First-principles data

crystal, functional, remark, "κL along a at 300 K (BTE, r2SCAN+U) [W/(m·K)]", "lattice thermal conductivity along the b axis at 300 K (BTE, r2SCAN+U) [W/(m·K)]", "lattice thermal conductivity along the c axis at 300 K (BTE, r2SCAN+U) [W/(m·K)]", "lattice thermal conductivity along the most conductive direction at 300 K (BTE, r2SCAN+U) [W/(m·K)]", "average lattice thermal conductivity of the isotopically pure crystal at 300 K (BTE, r2SCAN+U) [W/(m·K)]"
olivine-type CaCoGeO₄, r2SCAN+U, without scattering by spins, 4.30, 6.41, 7.67, 7.67, 6.19